Simulation summary

| formula | space group | theory | remark | SnGeO4–SnSiO4 mixing energy (Pmmm endmembers as reference) [meV/atom] |
|---|---|---|---|---|
| ordered Sn0.5Si0.25Ge0.25O2 | No. 47 | LDA | doubtful: it includes the strain energy of another functional's geometry | -2.850 |